LAK ΔSCF on r2SCAN geometries run on amorphous In-Zn oxide (In:Zn = 2:1), In atom (with a share of the trapped electrons; neighbours O at 2.15, 2.25, 2.31 and 2.31 Å; nearest metal In at 2.77 Å; 2.65 Å from the defect) at interstitial H (charge -1; as a hydroxyl; nearest metals In at 2.5 Å, Zn at 2.5 Å, In at 2.6 Å, In at 2.7 Å and In at 3.0 Å) (remark: not checked against measurements; a learned potential made the glass; it may ionize in a larger cell; metals trap two of the electrons, and in HSE06 such forms are almost never as stable as charge +1; without the cell's charged background, about 0.2 eV higher per unit of positive charge) finished: In 3d core-level binding energy shift relative to the In average in the defect-free film = -0.11 eV
r2SCAN+rVV10//rev-vdW-DF2 run on NH2 on Ru(10-15) + 1.2 chd/nm² precoverage, 1.69 nm² cell, chd: 1,3-cyclohexadiene (remark: the same calculation in rev-vdW-DF2 missed its lab check on clean surfaces; the clean surface's cell may differ in width) finished: change in E_ads with respect to the pristine surface (positive = less strongly bound) = 0.17 eV
RPBE//rev-vdW-DF2 run on reaction AlCpCl2* → AlCl2* + (Cp)* on Al/Cu-terminated η2-CuAl(001) (axes b < c < a) finished: activation energy from the adsorbed reactant = 0.82 eV, apparent activation energy relative to the gas-phase reactant = -0.16 eV
PBEsol on r2SCAN geometries run on Ta4N3 (I4/mmm), Ru on N's site, vacancy-ordered rock-salt structure, the lowest of the inequivalent sites (remark: not checked against measurements) finished: E_sol(Ru) vs. bulk Ru and N2 = 8.12 eV
DFT-r2SCAN run on Ga-Zn-O in the amorphous phase (Ga:Zn at. ratio 5:1), O atom (bonded to 3 Ga; 3.02 Å from the defect) at an O vacancy (charge +2; the missing O was bonded to 4 Ga; nearest metals Ga at 2.0 Å, Ga at 2.1 Å, Ga at 2.3 Å, Ga at 2.4 Å and Ga at 3.6 Å) (remark: not checked against measurements; a learned potential made the glass; without the cell's charged background, about 0.2 eV higher per unit of positive charge; with the core hole its sign may differ) finished: ΔEB(O 1s, initial state) with respect to the pristine-film O average = 0.75 eV, O 1s binding energy shift in the initial-state approximation, relative to the same atom without the defect = 0.27 eV
r2SCAN+rVV10 run on free-standing (101) slab of tetragonal (P42/nmc) ZrO2 with 6 cation layers, indexed on a 3.6 × 3.6 × 5.2 Å cell, with 2 H2O taken up on each face, doped with 2 N for O and 1 O vacancy per 45 Å² cell, dopants in the outermost cation layer (remark: not checked against measurements) finished: nitrogen incorporation energy with uptake of NH3 and release of H2O = 1.289 eV per N
binary-encounter-Bethe (BEB) theory on G0W0 levels//ωB97X-D3(BJ) run on gaseous FeI(CO)3, name: tricarbonyliodoiron (remark: not checked against measurements; a ground state's spin is unsure) finished: total electron-impact ionization cross section Q_ion(10 eV) = 0.521 Å², total electron-impact ionization cross section Q_ion(12 eV) = 1.74 Å², total electron-impact ionization cross section Q_ion(15 eV) = 3.42 Å², total electron-impact ionization cross section Q_ion(20 eV) = 6.43 Å², total electron-impact ionization cross section Q_ion(30 eV) = 11.6 Å², total electron-impact ionization cross section Q_ion(50 eV) = 16.2 Å²
harmonic transition-state theory on r2SCAN+rVV10//rev-vdW-DF2 run on reaction SiHCl3* → SiCl3* + H* on Si-terminated C54-TiSi2(111) precovered with 3.9 (Cp) per nm², supercell area of 1.82 nm² (remark: the same calculation in rev-vdW-DF2 missed its lab check on clean surfaces' barriers; the layer has a lower arrangement that the search missed; DFT didn't follow the whole path; the saddle is mainly another motion than the bond's breaking; may be too fast, as any rise to the separated fragments isn't counted) finished: log10(k1/s⁻¹), forward step, T = 200 °C = -7.8, log10(k1/s⁻¹), forward step, T = 300 °C = -4.4, log10(k1/s⁻¹), forward step, T = 400 °C = -2.0, log10 of the reactive sticking probability at 300 °C, assuming no blocking by the layer = -17.2
LDA on r2SCAN+rVV10 geometries run on orthorhombic (Pca2_1) Hf0.5Zr0.5O2(001) ferroelectric capacitor with B-terminated ZrB2(0001) electrodes at zero bias, film thickness 8 cation planes, chemically ordered alloy, AlB2-structured ZrB2 strained in-plane to match the film, atomically sharp interfaces, single-domain state, P measured from cubic fluorite (remark: the same calculation in r2SCAN+rVV10 missed its lab check; includes any change in the interface's bonding) finished: electron barrier with polarization pointing away from the electrode minus that with it pointing toward the electrode = -0.75 eV
DD-r2SCAN run on C (Fd-3m), H–As defect pair (H_i–As_C), spin magnetic moments of 1 and 0 μB in charge states +1 and 0, respectively, metastable in charge state 0 (remark: the pair isn't bound at some charges) finished: ε(1+/0) − Ev = 2.94 eV, Ec − ε(1+/0) = 2.65 eV
HSE06 on r2SCAN geometries run on a-In–Ga–Zn–O with cation ratio In:Ga:Zn = 1:3:2, O atom (bonded to 1 In, 2 Ga and 1 Zn; 3.93 Å from the defect) at interstitial H (charge -1; as H on metal; nearest metals Ga at 1.6 Å, Zn at 1.8 Å, Ga at 3.1 Å, In at 3.2 Å and Ga at 3.3 Å) (remark: such values missed their lab check; a learned potential made the glass; usually not the lowest form at this charge; the sign means little, as η is near 1) finished: ¹⁷O QCC (C_Q) = -3.30 MHz
DFT-r2SCAN run on polar Pca2₁ phase of Hf0.5Zr0.5O2 with 3.12 cat.% Sc and F on 1.56% of anion sites, zero stress, single Zr16Hf15ScO63F SQS, single domain, axis 1 ∥ long axis, axis 3 ∥ P (fluorite reference) (remark: not checked against measurements) finished: piezoelectric modulus e33 = -1.31 C/m2, piezoelectric modulus e31 = -1.84 C/m2, piezoelectric modulus e32 = -1.63 C/m2, piezoelectric modulus e15 = -0.31 C/m2, piezoelectric modulus e24 = 0.65 C/m2
DFT-r2SCAN run on a-In–Ga–Zn–O with cation ratio In:Ga:Zn = 1:4:1, Ga atom (with a share of the trapped electrons; neighbours O at 1.88, 1.89 and 1.93 Å; nearest metal Ga at 2.60 Å; 1.42 Å from the defect) at an O vacancy (charge 0; the missing O was bonded to 3 Ga; nearest metals Ga at 1.4 Å, Ga at 1.7 Å, Ga at 2.4 Å, Ga at 3.5 Å and In at 3.6 Å) (remark: a learned potential made the glass) finished: s-electron gain inside the atomic sphere vs. the same atom with no defect = 0.08
ωB97X-D3(BJ) run on gaseous Hf(NMe2)3(O2CH), name: tris(dimethylamido)(formato)hafnium finished: shortest Hf–N bond length (central atom to ligand) = 2.019 Å, longest Hf–N distance from the central atom to a ligand = 2.038 Å, shortest Hf–O bond length (central atom to ligand) = 2.264 Å, longest Hf–O distance from the central atom to a ligand = 2.330 Å, smallest angle between two Hf–N bonds at the same Hf atom = 102 degrees, θ_max(N–Hf–N) = 110 degrees
rev-vdW-DF2 run on adsorbate-free anatase TiO2(101), ordered monolayer of C6H6O (R-OH → RO* + H*, R = phenyl, H* on a surface anion), 2.58 molecules/nm², 1 per cell finished: avg. no. of bonds to substrate = 1 per molecule, adsorbate–surface O–Ti bond length = 1.86 Å
RPBE//r2SCAN+rVV10 run on SrO-terminated tetragonal SrTiO3 (001), originally clean, after adsorbing 14.9 HF per square nanometre, removal of one surface atom as TiF4(g), 1.21 nm² supercell (remark: not checked against measurements; a rebuilt layer, which a real surface needn't reach; an upper bound) finished: lowest removal energy found among the sites, with any ligands supplied by the surface = 3.18 eV